With r²SCAN+U, we obtain for tetragonal BaSr4Mo5O15 in P4/mmm, no. 123 an EFG Vzz (Ba) of 3.08 ×10²¹ V/m², a ηQ(Ba) of 0.00, an absolute value of eQV_zz/h at the barium nucleus of 17.6 MHz and a position of the highest-frequency peak in the barium NQR spectrum of 8.80 MHz.